formula & symmetry & theory & remark & ΔH$_{f}$ [eV/atom] & observed \\
\hline
BaAuZnGa2 & I-4m2 & rMS-RPBEl & - & -0.46 & - \\
LiAg$_{3}$I$_{4}$ & I$\bar{4}$2m & r²SCAN+D3(BJ) & doubtful: it includes the strain energy of another functional's geometry & -0.72 & - \\
ordered Hf$_{1.5}$Zr$_{0.5}$N & Amm2 & r²SCAN+D3(BJ) & - & -1.40 & - \\
ZrVC & P2$_{1}$/m & GAM & - & -0.04 & - \\
ordered Sb$_{1.5}$As$_{2.5}$Ga & R3m & optB88-vdW & doubtful: it includes the strain energy of another functional's geometry & 0.06 & - \\
Ir$_{3}$PtSi$_{4}$ & P4/mmm & DFT-r2SCAN & - & -0.24 & - \\
monoclinic RbCN & Cc & DFT-PBEsol & - & -0.23 & RbCN (Fm-3m): formation enthalpy -117 kJ/mol (298.15 K) \\
PbSi$_{3}$Ge$_{8}$ & P1 & DFT-r2SCAN & - & 0.08 & - \\
Ta$_{3}$Al$_{5}$ & Cmmm & DFT (LDA) & - & -0.23 & - \\
AlB$_{2}$P$_{2}$Sb & P3m1 & DFT-HSE06 & doubtful: it includes the strain energy of another functional's geometry & -0.06 & - \\
NbPdCu$_{4}$ & F$\bar{4}$3m & DFT-r2SCAN & - & -0.10 & - \\
TaTi3S4Se4 & P3m1 & DFT-PBEsol & doubtful: it includes the strain energy of another functional's geometry & -1.08 & - \\
NbMoPtAl5 & Pmm2 & TPSS & doubtful: it includes the strain energy of another functional's geometry & -0.47 & - \\
SrMgAg$_{5}$ & I$\bar{4}$m2 & DFT-r2SCAN & - & -0.20 & - \\
Bi$_{2}$ScAlO$_{6}$ & R3 & DFT (LDA) & - & -2.43 & - \\
LaAuPdGe$_{2}$ & I$\bar{4}$m2 & DFT-r2SCAN & - & -0.78 & - \\
Hf$_{2}$ZrAlC$_{4}$ & Pmmm & DFT-PBEsol & - & -0.50 & - \\
TiPdB & P$\bar{3}$m1 & r²SCAN+rVV10 & - & -0.77 & - \\
Cs$_{2}$LaAgI$_{6}$ & P$\bar{3}$m1 & PET-MAD-S 1.6 (machine-learned potential) & - & -1.66 & - \\
Ba$_{6}$ZrSe$_{5}$S$_{3}$ & Fmm2 & rVV10 & doubtful: it includes the strain energy of another functional's geometry & -2.00 & - \\
HfWSi$_{2}$C$_{4}$ & P3m1 & r²SCAN+SOC & - & 0.02 & - \\
Fe$_{4}$AlGa$_{3}$Ge$_{4}$ & I4mm & DFT-r2SCAN & - & 0.02 & - \\
MnHfBr$_{6}$ & R$\bar{3}$ & DFT-HSE06 & - & -1.46 & - \\
CdHg2Te2Se & Cmc21 & r²SCAN+D3(BJ) & - & -0.32 & - \\
Pb$_{3}$SnTe$_{4}$ & Cmmm & DFT-r2SCAN & - & -0.45 & - \\
MgScHf & P3m1 & DFT-HSE06 & - & 0.03 & - \\
NbAsP & C2/m & AM05 & - & -0.66 & - \\
CdHgSe2 & Cm & DFT-r2SCAN & - & -0.50 & - \\
Au$_{3}$VSe$_{4}$ & P$\bar{4}$3m & DFT-r2SCAN & - & -0.28 & - \\
Ta$_{2}$V$_{3}$CN$_{4}$ & P3m1 & DFT-r2SCAN & - & -1.08 & - \\
BaZn$_{2}$Si & R$\bar{3}$m & DFT (LDA) & - & -0.19 & - \\
Mg$_{4}$ZnGa & I422 & DFT-PBEsol & - & -0.09 & - \\